an extra Zn atom in organosilicate glass (SiCOH) with one methyl group to each Si, charge +2, mean over cells' lowest sites | DFT-r2SCAN (remark: this method missed its lab check; the glass is a bond-switching model) | nearest-neighbor distance of Zn: 1.97 angstrom
interstitial Zn atom in organosilicate glass (SiCOH) with 25% CH₂ bridges, for q = +1, averaged over cells with only the lowest-energy site of each counted | DFT-r2SCAN (remark: this method missed its lab check; the glass is a bond-switching model) | nearest-neighbor distance of Zn: 2.11 angstrom